| formula | space group | system | theory | remark | result | experiment |
|---|---|---|---|---|---|---|
| orthorhombic CoFe$_2$YH$_6$ | Amm2 | - | PBE | - | net magnetic moment μ 0.29 μB/atom | - |
| trigonal Mo$_2$AlKO$_8$ | P$\bar{3}$m1 | +2.4% biaxial strain in the (0001) plane, other dimensions held | PBE | doubtful | harmonic mean of the directional hole effective masses 3.040 mₑ | - |
| tetragonal SnAuAg | I4/mmm | -3% uniaxial strain along [110] | RPBE | - | calculated E$_{gap}$ 0.00 eV | - |
| GaSe | - | sheet, +1.2% biaxial strain in its plane | r2SCAN | - | calculated E$_g$^dir 2.248 eV | - |
| rhombohedral ZnGeN$_2$ | R$\bar{3}$m | - | optB88-vdW | - | calculated E$_g$^dir 0.748 eV | ZnGeN2 (Pna21): band gap 3.3 eV (approximate value) |
| rhombohedral SiGe | R$\bar{3}$m | - | LDA | - | lowest q = 0 optical phonon frequency ν$_{opt}$ (minus sign if imaginary) 76.49 1/cm | - |
| trigonal Cr$_2$NaK$_3$O$_8$ | - | +3% uniaxial strain along [0001], other dimensions held | PBEsol | - | ΔE vs. the undeformed cell 2.431 meV/atom; stress along the uniaxial loading direction (positive for tension) 1.816 GPa | - |
| hexagonal Lu$_8$Te | P$\bar{6}$2m | -3% uniaxial strain along [11-20], other dimensions held | PBE | - | near-Fermi-level density of states (DOS, window half-width ≈ 0.2 eV) 1.012 states/eV per atom; ΔE vs. the undeformed cell 8.089 meV/atom; stress along the uniaxial loading direction (positive for tension) -3.084 GPa | - |
| PtSSe | - | 2D form, +1% biaxial strain in its plane | PBEsol | - | calculated E$_{gap}$ 1.43 eV | - |
| trigonal VNb$_5$Ta$_2$N$_8$ | P3m1 | at 12 GPa | r2SCAN | - | change in cell volume -4.553 % | - |
| monoclinic GeSi$_2$N$_4$ | Pm | -1.5% uniaxial strain along [100] | PBEsol | - | electron band mass 0.42 mₑ | - |
| tetragonal TeSe$_2$ | P4$_3$2$_1$2 | +2% biaxial strain in the (110) plane | SCAN | - | electron band mass 0.28 mₑ | - |